Computed values

Q: What does DFT (PBEsol) give for TiWGe2Si2 [No. 5]?
A: The frequency of the lowest Γ-point optical mode (negative values denote imaginary frequencies) is 117.8 cm^-1, the electron-phonon coupling constant λ is 0.440 and the conduction-electron mean free path at 300 K is 5.210 nm.

Task: estimate the r2SCAN meta-GGA result for ordered Cd0.5Zn0.5S0.75Se0.25 [No. 6] (cell parameters taken from Mg2Zn2S3Se).
Answer: frequency of the lowest Γ-point optical mode (negative values denote imaginary frequencies) 38.46 cm^-1, relative permittivity εr (electronic contribution, averaged over directions) 5.643 and mean long-wavelength refractive index 2.376

Q: What does r2SCAN meta-GGA give for OsSe2 [Pa-3]?
A: The D_calc is 10.81 g/cm³, the ⟨dNN⟩ is 2.486 Å, the lattice constant a is 5.980 Å and the average distance from Os to its 6 nearest neighbors is 2.486 Å.
Measurements on it find a = 5.93 Å (C2 (pyrite type)).

Q: What does r2SCAN meta-GGA give for BaScF5 [No. 123] (remark: without LO-TO splitting)?
A: The top zone-centre optical mode is 478 cm^-1.

Task: estimate the RS-DDH result for HfSn2S3Se3 [No. 156].
Answer: computed minimum direct band gap 2.026 eV

Q: What does r2SCAN meta-GGA give for ordered Mg0.5Cd0.5S0.5Se0.5 [No. 156] (-1.5% equibiaxial strain in (0001)) (remark: without LO-TO splitting)?
A: The top zone-centre optical mode is 321 cm^-1.

Task: estimate the OFR2 result for Ru3PtAl4 [Pmmm] (on the lattice of Ru3NiAl4).
Answer: computed bandgap 0.00 eV

Q: What does MACE-MPA-0 (machine-learned potential) give for RhPdNi2Ge2 [P4mm]?
A: The frequency of the lowest Γ-point optical mode (negative values denote imaginary frequencies) is 93.00 cm^-1.

Q: What does rev-vdW-DF2 give for CaPd2As2P2 [No. 71] (remark: doubtful: the cell and its end members may not have kept one structure)?
A: The formation energy referenced to the I4/mmm phases of CaPd2P4 and CaPd2As4 is 31.82 meV/atom.

Q: What does SevenNet-0 (machine-learned potential) give for AuMg3Zn2 [No. 38]?
A: The V/N is 17.9 Å³ per atom.

Task: estimate the HSE06 hybrid DFT result for B5P3Sb2 [R3m] (+1% biaxial strain in the (0001) plane).
Answer: V/N 14.3 Å³ per atom

Q: What does r2SCAN meta-GGA give for CuGa3P2Te2 [No. 115]?
A: The V/N is 23.6 Å³ per atom.